Computed values

r2SCAN meta-GGA run on InGaZnO4 in the amorphous phase, Zn atom (bonded to 4 O; to 5 O without the defect; 2.20 Å from the defect) at an O vacancy (charge +2; the missing O was bonded to 1 In, 1 Ga and 2 Zn; nearest metals Zn at 2.2 Å, Zn at 2.4 Å, In at 2.4 Å, Ga at 3.0 Å and In at 3.6 Å) (remark: such values missed their lab check; a learned potential made the glass; includes a lasting rearrangement of the glass) finished: C_Q (e²qQ/h) of ⁶⁷Zn = 27.7 MHz, EFG tensor asymmetry = 0.23